Computed values

## La2CuSi [R3m]
HISS results
D(E) averaged from about 0.2 eV below to about 0.2 eV above EF: 0.581 states/eV per atom
⟨vF⟩: 4.227 10⁵ m/s

## monoclinic V2CrS6 [C2/m]
GAM results
D(E) averaged from about 0.2 eV below to about 0.2 eV above EF: 0.516 states/eV per atom
electron spin polarization in an energy window around EF: 87.87 %
largest on-site spin moment: 2.809 μ_B

## monoclinic Sc6AsS5(010) [C2/m], 16.5 Å thick film
DFT-PBEsol results
D(E) averaged from about 0.2 eV below to about 0.2 eV above EF: 0.461 states/eV per atom

## monoclinic AuAgSn2(010) [P21/m], 4.3 Å thick film
DFT-HSE06 results
D(E) averaged from about 0.2 eV below to about 0.2 eV above EF: 0.296 states/eV per atom

## RuPt5Pd4 [P4/mmm], (110) surface, 7.7 Å film
DFT-HSE06 results
remark: doubtful
D(E) averaged from about 0.2 eV below to about 0.2 eV above EF: 0.922 states/eV per atom

## tetragonal Ti2Nb2CN3(110) [P4mm], 4.3 Å thick film
DFT-HSE06 results
D(E) averaged from about 0.2 eV below to about 0.2 eV above EF: 0.472 states/eV per atom

## tetragonal Mg6AuGa(100) [I4/mmm], 9.8 Å thick film
r2SCAN+D3(BJ) results
D(E) averaged from about 0.2 eV below to about 0.2 eV above EF: 0.339 states/eV per atom

## BaAu3Si [I4mm], (100) surface, 4.7 Å film
DFT-HSE06 results
D(E) averaged from about 0.2 eV below to about 0.2 eV above EF: 0.469 states/eV per atom